Computed values

transition-state theory on r²SCAN+rVV10 run on bare Ru(0001), reaction [C3H7O]* + Hf(NMe2)4 → NMe2* + [C3H7O]Hf(NMe2)3 (Hf(NMe2)4 = tetrakis(dimethylamido)hafnium) at a full inhibitor layer of isopropanol (bound by iPrOH → C3H7O* + ½ H2; 3.8 per nm²), less one molecule per cell,, 1.57 nm² cell, gas at 10 Pa (remark: not checked against measurements; from a constrained structure, not a true saddle; the top may be a constrained point on the way into the layer; with estimated vibrations) finished: log10 of the prefactor of the reaction from the adsorbed state in s⁻¹ (250 °C) = 13.5, log10 of the rate constant of the reaction from the adsorbed state in s⁻¹ (250 °C) = 5.4
transition-state theory on r²SCAN+rVV10 run on non-crystalline SiO2 with 4.1 surface OH groups per square nanometer, reaction O-[C3H9Si]* + TaCl5 → O-TaCl4* + [C3H9Si]Cl at a full inhibitor layer of (dimethylamino)trimethylsilane (bound by SiMe3(NMe2) + H* → SiC3H9* + C2H7N; 2.8 per nm²), less one molecule per cell,, A = 1.45 nm², P = 10 Pa (remark: not checked against measurements; one patch of a glass that a learned potential made; the slab has a lower form; with estimated vibrations) finished: log10 of the prefactor of the reaction from the adsorbed state in s⁻¹ (400 °C) = 13.2, log10 of the rate constant of the reaction from the adsorbed state in s⁻¹ (400 °C) = -0.4
transition-state theory on r²SCAN+rVV10 run on amorphous Si3N4 surface with 4.3 NH2 nm⁻² and 4.3 NH nm⁻², reaction [C4H7O2]* + HfCp(NMe2)3 → NMe2* + [C4H7O2]Hf(C5H5)(NMe2)2 (HfCp(NMe2)3 = (cyclopentadienyl)tris(dimethylamido)hafnium) at a full inhibitor layer of butanoic acid (bound by nPrCOOH + NH2* → C4H7O2* + NH3; 4.3 per nm²), A = 1.16 nm², P = 10 Pa (remark: not checked against measurements; from a constrained structure, not a true saddle; its edge-sharing tetrahedra may be unusually reactive; one patch of a glass that a learned potential made; the slab has a lower form; with estimated vibrations) finished: log10 of the prefactor of the reaction from the adsorbed state in s⁻¹ (250 °C) = 11.0, log10 of the rate constant of the reaction from the adsorbed state in s⁻¹ (250 °C) = -53.3
transition-state theory on r²SCAN+rVV10 run on bare W(110), reaction [C5H7O2]* + Mo(NMe2)4 → NMe2* + [C5H7O2]Mo(NMe2)3* (Mo(NMe2)4 = tetrakis(dimethylamido)molybdenum) at a full inhibitor layer of acetylacetone (enol) (bound by Hacac → C5H7O2* + ½ H2; 2.7 per nm²), less one molecule per cell,, 1.48 nm² cell, gas at 10 Pa (remark: not checked against measurements; from a constrained structure, not a true saddle; with estimated vibrations) finished: log10 of the prefactor of the reaction from the adsorbed state in s⁻¹ (250 °C) = 8.6, log10 of the rate constant of the reaction from the adsorbed state in s⁻¹ (250 °C) = -15.2
transition-state theory on r²SCAN+rVV10 run on non-crystalline Al2O3 with 7.2 surface OH groups per square nanometer, reaction [C2F3O2]* + MoO2Cl2 → Cl* + [C2F3O2]MoO2Cl* at a full inhibitor layer of CF3COOH (bound by CF3COOH + OH* → C2O2F3* + H2O; 3.6 per nm²), less one molecule per cell,, A = 1.11 nm², P = 10 Pa (remark: not checked against measurements; one patch of a glass that a learned potential made; the slab has a lower form; with estimated vibrations) finished: log10 of the prefactor of the reaction from the adsorbed state in s⁻¹ (400 °C) = 13.2, log10 of the rate constant of the reaction from the adsorbed state in s⁻¹ (400 °C) = 0.4
transition-state theory on r²SCAN+rVV10 run on non-crystalline HfO2 with 6.7 surface OH groups per square nanometer, reaction Ru(tmm)(CO)3 → Ru(tmm)(CO)2* + CO (Ru(tmm)(CO)3 = tricarbonyl(trimethylenemethane)ruthenium) at a full inhibitor layer of acetic acid (bound by AcOH + OH* → C2H3O2* + H2O; 6.7 per nm²), less one molecule per cell,, A = 1.19 nm², P = 10 Pa (remark: not checked against measurements; a surface atom is drawn up, over an unknown barrier; from a constrained structure, not a true saddle; one patch of a glass that a learned potential made; with estimated vibrations) finished: log10 of the prefactor of the reaction from the adsorbed state in s⁻¹ (250 °C) = 13.2, log10 of the rate constant of the reaction from the adsorbed state in s⁻¹ (250 °C) = -32.9
transition-state theory on r²SCAN+rVV10 run on Cu (111), bare, reaction [C4H9S]* + Hf(OtBu)4 → OtBu* + [C4H9S]Hf(OtBu)3* (Hf(OtBu)4 = tetrakis(tert-butoxo)hafnium) at a full inhibitor layer of butanethiol (bound by BuSH → C4H9S* + ½ H2; 6.1 per nm²), less one molecule per cell,, A = 1.48 nm², P = 10 Pa (remark: not checked against measurements; a higher saddle may lie on the way; a surface atom is drawn up, over an unknown barrier; an inhibitor lifts off the surface, over an unknown barrier; an unconfirmed saddle; with estimated vibrations) finished: log10 of the prefactor of the reaction from the adsorbed state in s⁻¹ (250 °C) = 12.7, log10 of the rate constant of the reaction from the adsorbed state in s⁻¹ (250 °C) = -17.8